Calculated properties

[BEEF-vdW] Hf3Co4Ge2Si2 in C2/m, #12, substitutional Y on the Hf site (Y(Hf)) (6-fold site), substituted fraction x = 1/9 (remark: doubtful: it includes the strain energy of another functional's geometry): substitution energy = -0.22 eV
[HSE06 hybrid DFT] zinc blende InSb in F-43m, #216, substitutional Al on the In site (Al(In)), substituted fraction x = 1/16 (remark: doubtful: it includes the strain energy of another functional's geometry): substitution energy = -0.07 eV
[PET-OMat-S (machine-learned potential)] Mg-La-Ag compound Mg4La5Ag in P4/mmm, #123, substitutional Cu on the Ag site (Cu(Ag)), substituted fraction x = 1/4: substitution energy = 0.37 eV
[r2SCAN meta-GGA] Sc3InGaN5 (scandium indium gallium nitride) in R3m, #160, substitutional Cd on the In site (Cd(In)), substituted fraction x = 1/4: substitution energy = 1.79 eV
[vdW-DF3-opt2] HfNb2Se6 (hafnium niobium selenide), substitutional Sb on the Nb site (Sb(Nb)) in a sheet, substituted fraction x = 1/6 (remark: doubtful: it includes the strain energy of another functional's geometry): substitution energy = 2.17 eV
[r2SCAN+rVV10] CdZn5SeTe5 in P3m1, #156, substitutional I on the Se site (I(Se)), substituted fraction x = 1/4 (remark: doubtful: it includes the strain energy of another functional's geometry): substitution energy = 1.56 eV
[BEEF-vdW] Mo-Rh-Sn compound MoRh6Sn in P4/mmm, #123, substitutional Bi on the Sn site (Bi(Sn)), substituted fraction x = 1/4 (remark: doubtful: it includes the strain energy of another functional's geometry): substitution energy = 1.18 eV
[r2SCAN+D3(BJ)-ATM] Al5P2As2Sb in Cm, #8, substitutional Te on the P site (Te(P)) (site 1 of 2), substituted fraction x = 1/10: substitution energy = 1.51 eV
[r2SCAN+SOC] Mg3Y3CuSi2 (magnesium yttrium copper silicide) in P-62m, #189, substitutional Hf on the Y site (Hf(Y)), substituted fraction x = 1/9 (remark: doubtful: it includes the strain energy of another functional's geometry): substitution energy = 1.12 eV
[PET-OMAD-S (machine-learned potential)] La2Ag4ZnAl3 in C222, Ge substituting for Al (4-fold site), 1 in 9: substitution energy = -0.44 eV
[PET-OMat-S (machine-learned potential)] ScPtGe (scandium platinum germanide) in Pnma, #62, substitutional Pd on the Pt site (Pd(Pt)), substituted fraction x = 1/8: substitution energy = 0.46 eV
[DFT (PBEsol)] W-Fe-Al compound W2Fe3Al2 in R3m, #160, substitutional Co on the Fe site (Co(Fe)) (site 3 of 3), substituted fraction x = 1/12: substitution energy = 0.20 eV
[DFT (PBEsol)] Ag3AsS4 in Pmn21, #31, substitutional Se on the Ag site (Se(Ag)) (site 2 of 2), substituted fraction x = 1/12: substitution energy = 1.24 eV
[DFT (PBEsol)] AlSb in F-43m, Cr substituting for Al, 1 in 16 (remark: doubtful): substitution energy = 2.17 eV
[r2SCAN+D3(BJ)] W2SSe2Te in P3m1, #156, substitutional Br on the Se site (Br(Se)) (site 2 of 2), substituted fraction x = 1/8: substitution energy = 1.50 eV
[r2SCAN+D3(BJ)-ATM+SOC] Y2TeSe in P63/mmc, #194, substitutional I on the Se site (I(Se)), substituted fraction x = 1/8 (remark: doubtful: it includes the strain energy of another functional's geometry): substitution energy = 2.75 eV
[r2SCAN-L] Ti2C in I41/amd, Au substituting for Ti, 1 in 16 (remark: doubtful: it includes the strain energy of another functional's geometry): substitution energy = 2.68 eV
[DFT (PBEsol)] Zr2AgAl in P4/mmm, Tl substituting for Al, 1 in 8: substitution energy = 0.90 eV
[DFT (PBEsol)] Mg3BN3 in P4/mmm, #123, substitutional Ga on the B site (Ga(B)), substituted fraction x = 1/8: substitution energy = 3.04 eV
[N12] PtTeSe4 in C2/m, #12, substitutional As on the Se site (As(Se)) (2-fold site), substituted fraction x = 1/24 (remark: doubtful: it includes the strain energy of another functional's geometry): substitution energy = 0.09 eV
[r2SCAN meta-GGA] Cd4Se3Te in Pc, Sb substituting for Se (site 1 of 3), 1 in 12: substitution energy = 2.36 eV
[r2SCAN+SOC] Ag2HgGeSe3Te in Cm, Cu substituting for Ag, 1 in 8 (remark: doubtful: it includes the strain energy of another functional's geometry): substitution energy = -0.11 eV
[SevenNet-0 (machine-learned potential)] AuIn2 in Fm-3m, Ti substituting for In, 1 in 16: substitution energy = 0.06 eV
[r2SCAN+rVV10] CaB2C2 in I4/mcm, #140, substitutional Na on the Ca site (Na(Ca)), substituted fraction x = 1/8 (remark: doubtful: it includes the strain energy of another functional's geometry): substitution energy = 2.89 eV